DFT results

Crystal  System  Method  Remark  Result
polar orthorhombic ZrO2 (space group 29) with cation-site Ba at 3.12% and compensating O vacancies on 1.56% of the O sublattice  film orientation (001), biaxial strain -1%, one Zr31BaO63 SQS, switching path: uniform, via Pbcm, oxygen through the cation planes  r²SCAN+rVV10  -  V‡ per cation site 33.28 Å3; calculated bandgap energy (at the transition state) 3.9 eV
wurtzite AlN with Mg on 4.17% of the cation sites and V on 2.08% of the cation sites  stress-free, one quasi-random Al45Mg2VN48 cell  r²SCAN+rVV10  -  volume per cation 20.95 Å3; axial ratio c/a 1.598; mean internal coordinate u 0.3823
beryllium- and hafnium-codoped wurtzite AlN, with 4.17% and 4.17% of cation sites occupied, respectively  zero external stress, single Al44Be2Hf2N48 SQS cell, concerted ferroelectric switching via layered hexagonal geometry  r²SCAN+rVV10  -  V‡ per cation site 19.73 Å3; c/a ratio at the transition state 1.290; calculated bandgap energy (at the transition state) 3.5 eV
w-Ga0.75Sc0.25N:Y with Y at 4.17% of cation sites  stress-free, single Ga34Sc12Y2N48 special quasirandom structure, lowest-barrier path found without constraints for polarization reversal in 48 formula units  r²SCAN+rVV10  -  V‡ per cation site 24.91 Å3; c/a ratio at the transition state 1.576; calculated bandgap energy (at the transition state) 2.4 eV
ZB Al0.75Sc0.25N containing 4.17% gadolinium (cation basis)  0 GPa, Al34Sc12Gd2N48 quasirandom supercell, single configuration  r²SCAN+rVV10  -  volume per cation 23.22 Å3
zinc blende GaN with In on 4.17% of the cation sites  stress-free, one quasi-random Ga46In2N48 cell  r²SCAN+rVV10  -  volume per cation 22.93 Å3
Gd-doped m-Hf0.5Zr0.5O2 (P21/c), 6.25 cat% Gd, with 1.56% compensating O vacancies  film constrained in plane to the (001) net of the polar phase, biaxially strained by -1%, own lowest-energy orientation, alloy modeled by one Hf15Zr15Gd2O63 SQS  r²SCAN+rVV10  -  volume per cation 34.55 Å3; mean of the two in-plane normal stresses (positive in tension) -5.4 GPa
t-ZrO2 (space group P42/nmc) with 6.25% Si on cation sites and 3.12% uncompensated V_O per O site  0 GPa, Zr30Si2O62 quasirandom supercell, single configuration  r²SCAN+rVV10  -  volume per cation 33.13 Å3
polar o-phase ZrO2:Ce (12.5% of cations) with the Ce atoms clustered on neighbouring sites  zero stress, Zr28Ce4O64 supercell, homogeneous switching with the polar and spacer layers exchanging roles  r²SCAN+rVV10  -  V‡ per cation site 34.83 Å3; calculated bandgap energy (at the transition state) 2.5 eV
w-Al0.67Sc0.33N:Y with Y at 16.7% of cation sites  0 GPa, Al24Sc16Y8N48 quasirandom supercell, single configuration  r²SCAN+rVV10  -  volume per cation 25.12 Å3; axial ratio c/a 1.471; mean internal coordinate u 0.4088
polar orthorhombic (Pca21) ZrO2 with Ge on 3.12% of the cation sites and uncompensated vacancies on 1.56% of the O sites  stress-free, one quasi-random Zr31GeO63 cell, uniform polarization reversal through the tetragonal structure  r²SCAN+rVV10  -  V‡ per cation site 34.04 Å3; calculated bandgap energy (at the transition state) 3.1 eV
wurtzite Ga0.75Sc0.25N with Al on 50% of the cation sites  stress-free, one quasi-random Al24Sc12Ga12N48 cell, uniform polarization reversal through the layered hexagonal structure  r²SCAN+rVV10  -  V‡ per cation site 21.78 Å3; c/a ratio at the transition state 1.278; calculated bandgap energy (at the transition state) 2.4 eV
wurtzite Al0.75Sc0.25N doped with Hf (6.25% of cation sites), charge-compensated by cation vacancies (2.08% of cation sites)  (0001) film, -2% epitaxial strain, one Al32Sc12Hf3N48 SQS supercell  r²SCAN+rVV10  -  volume per cation 22.45 Å3; axial ratio c/a 1.570; mean internal coordinate u 0.3937; mean of the two in-plane normal stresses (positive in tension) -6.7 GPa
polar orthorhombic Hf0.5Zr0.5O2 (space group 29) with cation-site Dy at 6.25% and compensating O vacancies on 1.56% of the O sublattice  stress-free, single Hf15Zr15Dy2O63 special quasirandom structure, collective polarization reversal through the Pbcm intermediate with oxygen crossing the cation planes  r²SCAN+rVV10  4f levels left out  V‡ per cation site 33.15 Å3; calculated bandgap energy (at the transition state) 3.8 eV
lithium- and tantalum-codoped wurtzite GaN, with 8.33% and 8.33% of cation sites occupied, respectively  0 GPa, Ga40Li4Ta4N48 quasirandom supercell, single configuration  r²SCAN+rVV10  -  volume per cation 23.16 Å3; axial ratio c/a 1.606; mean internal coordinate u 0.3846
wurtzite AlN doped with Zr (12.5% of cation sites), charge-compensated by cation vacancies (4.17% of cation sites)  0 GPa, Al40Zr6N48 quasirandom supercell, single configuration  r²SCAN+rVV10  -  volume per cation 21.79 Å3; axial ratio c/a 1.560; mean internal coordinate u 0.3941